Calculated properties

zinc-blende GaAs (space group F4̄3m, cubic), tin–vacancy defect pair (SnGa–VAs), charge +1, spin 1/2, about Cs symmetry, nucleus: As with 4 Ga at 2.44 to 2.48 Å, 2.48 Å from the atom with the most spin, mean of 2 alike; r2SCAN on HSE06 geometries (remark: this charge is never the stable one; the sign means little, as η is near 1); ⁷⁵As nuclear quadrupole coupling constant: 18.1 MHz
wurtzite GaN (space group P63mc), As on N's site next to Li on Ga's site, charge +1, spin 1/2, about C1 symmetry, nucleus: As with 1 N at 2.01 Å, 1 Li at 2.32 Å and 2 Ga at 2.41 to 2.46 Å, part of the defect and with the most spin; r2SCAN on HSE06 geometries (remark: a lower, rearranged state exists); ⁷⁵As nuclear quadrupole coupling constant: -230 MHz; integrated spin magnetization in the atom's Voronoi volume: 0.372 electrons